Simulation summary

Task: estimate the TASK result for Mn₂CoZn(110) in F4̄3m (8.0 Å thick film) (remark: doubtful).
Answer: workfunction 4.00 eV

Task: estimate the DFT-LDA result for a two-dimensional crystal of Ta₃Te₂ in I4/mmm (2-layer stack) (remark: doubtful).
Answer: workfunction 3.92 eV

Task: estimate the HSE03 result for Ba₂Sr₆Au(111) in Fm3̄m (21.1 Å thick film).
Answer: workfunction 2.52 eV

Task: estimate the HISS+SOC result for the (100) surface of SrPd2Sb in Pnma (3.9 Å film).
Answer: workfunction 3.36 eV